Simulation summary

formula & symmetry & case & method & result & lab value \\
\hline
cubic SrF2 & Fm-3m & (111) surface, 6.6 Å film & PW91 & ionization energy 7.2 eV & SrF2 (Fm-3m): ionisation energy 10.96 eV (printed as work function, counted from valence band top) \\
BN (boron nitride) & - & atomically thin sheet & GGA-PBEsol & theoretical band gap 4.6 eV & - \\